Within HISS, the (100) surface plane of PtFe$_{3}$ in No. 139 (7.3 Å thick film) (remark: doubtful: it includes the strain energy of another functional's geometry) is found to have a surface energy of 1.7 J/m2. The (100) surface plane of RhTa$_{2}$ in No. 140 (12.5 Å thick film) was studied in PET-OMAD-S (machine-learned potential), where its surface energy equals 2.6 J/m2.